First-principles data

formula  functional  remark  log10 of the desorption rate constant in s⁻¹ at 200 °C  log10 of the desorption rate constant in s⁻¹ at 300 °C  log10 of the desorption rate constant in s⁻¹ at 400 °C
Mo(321) with adsorbed SiH3Cl  detailed balance with unit sticking on rev-vdW-DF2  this method missed its lab check on binding energies; some starts fell apart, so it may be short-lived  -7.8  -3.6  -0.7
AlClI2 on the Al/Ni-terminated (110) surface of NiAl  detailed balance with unit sticking on optB88-vdW//rev-vdW-DF2  the same calculation in rev-vdW-DF2 missed its lab check on binding energies; a pose with a barely broken bond is lower; some starts fell apart, so it may be short-lived  -2.8  0.6  3.0
SiCl2* on Si-terminated t-WSi2(112)  detailed balance with unit sticking on r2SCAN+rVV10//rev-vdW-DF2  the same calculation in rev-vdW-DF2 missed its lab check on binding energies  -9.7  -5.1  -1.8
SiF2I2 adsorbed on the Si-terminated (10-11) surface of hexagonal MoSi2  detailed balance with unit sticking on rev-vdW-DF2  this method missed its lab check on binding energies  11.8  12.7  13.2
Nb(CH3O)5 adsorbed on Si-terminated NbSi2(10-12)  detailed balance with unit sticking on r2SCAN+rVV10//rev-vdW-DF2  the same calculation in rev-vdW-DF2 missed its lab check on binding energies  -7.0  -1.9  1.7
SiH4 bound to the Si-terminated (210) face of TiSi (unit cell with b < c < a)  detailed balance with unit sticking on rev-vdW-DF2  this method missed its lab check on binding energies  4.7  6.7  8.1
cyclo-C(CH2CH3)CH2CH2CH2CH2CH adsorption structure on Ru(0001)  detailed balance with unit sticking on r2SCAN+rVV10//rev-vdW-DF2  the same calculation in rev-vdW-DF2 missed its lab check on binding energies  -2.9  0.8  3.3
HF adsorbed on the TiSi2 (131) facet terminated by silicon and titanium (C54 structure, a axis shortest, c axis longest)  detailed balance with unit sticking on optB88-vdW//rev-vdW-DF2  the same calculation in rev-vdW-DF2 missed its lab check on binding energies  6.2  7.8  8.8